When V2MoWS8 (Pmm2) (on the lattice of Ta2MoWS8) is calculated with HSE06+D3(BJ), the calculated band gap is 0.0 eV.

When In3Te4 (C2/m) is calculated with BEEF-vdW (remark: doubtful: it includes the strain energy of another functional's geometry), the formation energy is -0.2 eV/atom.

We ran HSE06 hybrid DFT on Hg2S7Zn5 (I-4m2) and found that its mean electron effective mass is 0.20 m_e.

We ran AM05 on C2GaSiTi4 (P-6m2) (constrained to the Ti4CdSiC2 lattice) and found that its density of states within about 0.2 eV of the Fermi level is 0.396 states/eV per atom.